First-principles data

Compound, Space group, Functional, Remark, Formation energy referenced to the I4/mmm phases of K2Ga3 and Na2Ga3 [meV/atom]
ordered K0.5Na1.5Ga3, I4mm, PBE, doubtful: it includes the strain energy of another functional's geometry, 7.057